DFT results

Task: estimate the PBEsol result for h-ScN in #194.
Answer: GH 70.95 GPa, VRH Young's modulus 187.0 GPa and Poisson's ratio (Hill) 0.318

When unstrained SiC (6H, P63mc) is measured, the hole mass is 1 m_e (single overall value).
Task: estimate the GFN1-xTB (tight binding) result for 6H-SiC in P63mc (+0.5% uniaxial strain along [11-20]).
Answer: hole effective mass mh* harmonically averaged over directions 0.891 m₀, total energy per atom referenced to zero strain 0.308 meV per atom and uniaxial normal stress (compression negative) 1.749 GPa

Task: estimate the HSE06 result for Sn11VO24 in Pmm2.
Answer: net magnetization 0.02 μ_B/atom

Q: What does PBE give for HfTi3O8 in C2/m (+1.2% biaxial strain in the (001) plane)?
A: The unit-cell parameter a is 9.499 Å, the cell length b is 6.165 Å, the lattice parameter c is 4.644 Å, the mass per unit volume is 5.496 g cm⁻³, the mean nearest-neighbour (NN) spacing is 1.988 Å and the smallest first-neighbour distance of titanium is 1.965 Å.

Q: What does SevenNet-0 (machine-learned potential) give for La2YLuO6 in P3m1 (P3m1 order with 30% unlike pairs)?
A: The enthalpy of formation is -3.48 eV atom⁻¹.

Task: estimate the WC result for rhombohedral Al2YLaO6 in #155.
Answer: enthalpy of formation -3.38 eV atom⁻¹

Q: What does PBE give for monoclinic Ni6PdIrSi8 in #6?
A: The calculated Eg is 0.00 eV.

Q: What does LDA give for trigonal VWS4 in #164?
A: The calculated Eg is 0.00 eV.